Calculated properties

| Compound | System | Theory | Remark | Shortest Mo(adsorbate)–Mo(surface) bond length [Å] | Shortest Br-Mo distance (adsorbate Br, surface Mo) [Å] | Shortest O-Mo distance (adsorbate O, surface Mo) [Å] | Longest Mo-Br bond length in the adsorbate [Å] | Longest Mo-O bond length in the adsorbate [Å] |
|---|---|---|---|---|---|---|---|---|
| MoO2Br2 adsorbed on H-precovered Mo(321) with 10.8 H atoms per nm² | 1.11 nm² surface supercell | rev-vdW-DF2 | it may split as it lands; a ligand has nearly left the adsorbed molecule | 2.48 | 2.59 | 1.97 | 3.13 | 2.04 |